r2SCAN+rVV10 gives SiH2Cl2 adsorbed on bare Cu(110) (coverage 0.93 per nm², intact) (remark: this method missed its lab check; at best metastable, as a reacted form is lower in r2SCAN+rVV10) an adsorption energy (negative if bound) of -1.38 eV.
RPBE-D3//r2SCAN+rVV10 predicts that Pt(MeCp)Me3 adsorbed on a free monolayer of WSe2 (coverage 0.66 per nm², intact) (remark: not checked against measurements) has an adsorption energy (negative if bound) of -0.71 eV.
optB88-vdW//rev-vdW-DF2 gives adsorbed SiH₂I₂ on the mixed Ru/Si-terminated (110) surface of CsCl-type RuSi with a precoverage of 12.3 O atoms per nm² (supercell area of 0.97 nm²) (remark: the same calculation in rev-vdW-DF2 missed its lab check on clean surfaces; the surface itself rearranges; the layer rearranges into a lower form than its reference; it may split as it lands; the search may have missed a lower arrangement of the layer; may include a further rebuilding of the surface) an adsorption energy (negative if bound) of -0.77 eV.
RPBE//rev-vdW-DF2 gives NiCp(NO) adsorbed on Al-terminated NiAl(100) (remark: the same calculation in rev-vdW-DF2 missed its lab check; an adsorbate's ring lies on the surface, and has nearly left its metal) an adsorption energy (negative if bound) of -2.11 eV and a formation energy (against Ni(s), CH4(g), NH3(g), H2O(g) and H2(g)) of 7.48 eV.
r2SCAN+rVV10 predicts that O₃ on an amorphous Ta₂O₅ film surface with [OH] = 4.7 nm⁻² (non-dissociative adsorption, θ = 0.79 nm⁻²) (remark: not checked against measurements; the gap nearly closes, so it's sensitive to the cell and method; one small patch, and a learned potential made the glass; the surface is metastable, as it has a lower form) has an adsorption energy (negative if bound) of -0.48 eV.
HSE06-D3//r2SCAN+rVV10 predicts that HfCp(NMe2)3 adsorbed on hydroxylated monoclinic ZrO2(-111), with 4.5 bridging OH per nm² (non-dissociative adsorption, θ = 0.75 nm⁻²) (remark: not checked against measurements; partly dissociated, with a bond stretched by over 18%; at best metastable, as a reacted form is lower in r2SCAN+rVV10; a bond of the surface opens) has an adsorption energy (negative if bound) of -2.18 eV.
optB88-vdW//rev-vdW-DF2 gives NH3 adsorbed on Ru(10-15) precovered with 0.6 cymene per nm² (1.69 nm² cell, cymene: p-cymene) (remark: the same calculation in rev-vdW-DF2 missed its lab check on clean surfaces; the search may have missed a lower arrangement of the layer) an adsorption energy (negative if bound) of -1.21 eV.
optB88-vdW//rev-vdW-DF2 gives SiH4 adsorbed on Si-terminated tetragonal WSi2(112) precovered with 8.0 Cl per nm² (1.24 nm² cell) (remark: the same calculation in rev-vdW-DF2 missed its lab check on clean surfaces; the surface itself rearranges; the layer rearranges into a lower form than its reference; may include a further rebuilding of the surface) an adsorption energy (negative if bound) of -0.32 eV and a change in adsorption energy from the clean surface (positive if weaker) of -0.04 eV.